First-principles data

Within r2SCAN meta-GGA, the GdGa₂(112̄0) surface (P6/mmm, no. 191) (8.4 Å thick film) is found to have a density of states N(E) averaged over approximately EF ± 0.2 eV of 0.696 states/eV per atom, a spin polarisation of the electronic states near the Fermi level of -10.69 % and a largest atomic spin magnetic moment of 6.927 Bohr magnetons.
the MnSn(101̄1) surface (P6/mmm, no. 191) (10.6 Å thick film) was studied in HSE06 hybrid DFT, where its density of states N(E) averaged over approximately EF ± 0.2 eV equals 0.359 states/eV per atom, its spin polarisation of the electronic states near the Fermi level equals -4.65 % and its largest atomic spin magnetic moment equals 4.282 Bohr magnetons.
Within HSE06+D3(BJ), a freestanding sheet of TaSn₃S₈ (C2/m, no. 12) (2 monolayers) is found to have a density of states N(E) averaged over approximately EF ± 0.2 eV of 0.117 states/eV per atom.
the W₃Si₄(100) surface (I4/mmm, no. 139) (7.9 Å thick film) was studied in BLYP, where its density of states N(E) averaged over approximately EF ± 0.2 eV equals 0.559 states/eV per atom.
Within r2SCAN meta-GGA, the (10-11) surface of Ba2N (R-3m) (6.7 Å film) is found to have a density of states N(E) averaged over approximately EF ± 0.2 eV of 0.475 states/eV per atom.
Within HSE06 hybrid DFT, a (110)-oriented film of LaPt (thickness ≈ 13 Å, Gd substituted for the outermost La) is found to have a density of states N(E) averaged over approximately EF ± 0.2 eV of 0.452 states/eV per atom, a spin polarisation of the electronic states near the Fermi level of 2.48 % and a largest atomic spin magnetic moment of 7.061 Bohr magnetons.
Within DFT (PBEsol), the (010) surface of PtNiGe2 (P21/m) (9.0 Å film) is found to have a density of states N(E) averaged over approximately EF ± 0.2 eV of 0.511 states/eV per atom.
Within DFT-LDA, a freestanding sheet of Zr₂TiSe₃Te₃ (Cm, no. 8) (2 monolayers) is found to have a density of states N(E) averaged over approximately EF ± 0.2 eV of 0.264 states/eV per atom.
Within HSE12s, the Pd₅Au(010) surface (C2/m, no. 12) (12.4 Å thick film) (remark: doubtful) is found to have a density of states N(E) averaged over approximately EF ± 0.2 eV of 1.217 states/eV per atom.
Within SOGGA, the Co₃Ga₂Al₂(0001) surface (R3̄m, no. 166) (12.8 Å thick film) is found to have a density of states N(E) averaged over approximately EF ± 0.2 eV of 0.730 states/eV per atom.
the HfV₂P(100) surface (Cmcm, no. 63) (5.0 Å thick film) was studied in DFT (PBEsol), where its density of states N(E) averaged over approximately EF ± 0.2 eV equals 1.132 states/eV per atom.
The (110) surface of AgIn5 (P4/mmm) (4.6 Å film) was studied in r2SCAN meta-GGA, where its density of states N(E) averaged over approximately EF ± 0.2 eV equals 0.564 states/eV per atom.
Within r2SCAN+SOC, ScGe (scandium monogermanide) (I4₁/amd, no. 141) is found to have a density of states N(E) averaged over approximately EF ± 0.2 eV of 0.675 states/eV per atom.
Within SCAN+rVV10, the (100) surface of CaRh2Si2 (I4/mmm) (6.1 Å film) (remark: doubtful) is found to have a density of states N(E) averaged over approximately EF ± 0.2 eV of 0.519 states/eV per atom.
Within DFT (PBEsol), the Mn₂Pt₅Zn(100) surface (Pbam, no. 55) (10.9 Å thick film) is found to have a density of states N(E) averaged over approximately EF ± 0.2 eV of 0.719 states/eV per atom, a spin polarisation of the electronic states near the Fermi level of 22.39 % and a largest atomic spin magnetic moment of 4.047 Bohr magnetons.
the Sc₄ZrRh(110) surface (C2/m, no. 12) (6.3 Å thick film) was studied in r2SCAN meta-GGA, where its density of states N(E) averaged over approximately EF ± 0.2 eV equals 1.066 states/eV per atom.